According to HSE06 ΔSCF on r2SCAN+rVV10 geometries, a Cl atom (bonded to Al) of intact adsorbed AlMe2Cl on α-cristobalite SiO2(101) with 4.9 Si-CH3 per nm² (coverage 0.61 per nm²) (remark: not checked against measurements) has a core-level Cl 2p3/2 binding-energy shift (relative to Cl bonded to Al in gaseous AlMe2Cl) of -2.06 eV.
According to PBEsol on r2SCAN geometries, slip by 1/2[1-11] on (110) in W [Im-3m] (under 2% tensile biaxial strain in the plane) (remark: not checked against measurements) has an unstable stacking fault energy γ_usf with relaxation only normal to the slip plane of 1833 mJ/m².